DFT results

HfSi₂C₃ (space group P3m1)
functional: PBEsol
formation energy: -0.11 eV per atom

Ta4Si3Ge (space group C2/m)
functional: PBEsol
average volume per atom: 15.8 Å³ per atom

NbTa₂CN₂ (space group Cm)
functional: SevenNet-l3i5 (machine-learned potential)
G_Hill: 182.1 GPa
isotropic Young's modulus in the Voigt–Reuss–Hill (VRH) scheme: 463.7 GPa
highest Gamma-point phonon wavenumber of the calculated cell: 635.8 cm-1
alloy formation enthalpy from the Amm2 parent compounds Ta₂NbN₃ and Ta₂NbC₃: 4.888 meV per atom
ν_VRH: 0.273
speed of sound (longitudinal, polycrystalline): 6.925 km/s

CuSr₂Si (space group R3m), on the lattice of Sr2CuGa
functional: PBEsol
remark: doubtful: two programs disagree under PBEsol
DOS near E_F (about ±0.2 eV): 0.777 states/eV per atom
unscreened plasma energy in the basal plane: 2.641 eV
c-axis unscreened plasma energy: 1.839 eV
directionally averaged resistivity–mean free path product: 29.69 10⁻¹⁶ Ω m²
in-plane ρλ product: 25.33 10⁻¹⁶ Ω m²
ρ × λ parallel to the c axis: 45.28 10⁻¹⁶ Ω m²

La3LuSe4F4 (space group Imm2)
functional: HSE06
average volume per atom: 25.3 Å³ per atom

Ba4SrAu2S7O (space group Cm), +3% biaxial strain in the (100) plane
functional: HSE06
remark: without LO-TO splitting
highest phonon wavenumber at q = 0 (without LO–TO splitting): 508 cm-1

ilmenite-type LiNbO3 (space group R-3), +4.5% shear strain between [1-100] and [11-20]
functional: PBEsol
computed band-gap energy: 3.81 eV
experiment: unstrained LiNbO3 (trigonal, R3c): band gap = 4.0 eV

Mo6AlSi (space group Pm-3)
functional: TPSS
DOS near E_F (about ±0.2 eV): 0.501 states/eV per atom

MgZnGeO4 (space group Imma), on the lattice of MgZnSnO4
functional: r2SCAN
⟨d_NN⟩: 1.972 Å
average Ge-site bond length (6 nearest neighbors): 1.981 Å

MgCN₂ (magnesium cyanamide) (space group R3̄m), -1% biaxial strain in the (11-20) plane
functional: HSE06
computed smallest direct gap: 5.889 eV

Y2AuGe (space group Amm2)
functional: PET-OMat-S (machine-learned potential)
wavenumber of the lowest-lying optical phonon at the Brillouin zone centre (negative if imaginary): 77.05 cm-1

CoTiGe (space group P6̄2m), +2.4% biaxial strain in the (0001) plane
functional: r2SCAN
remark: doubtful
average volume per atom: 13.7 Å³ per atom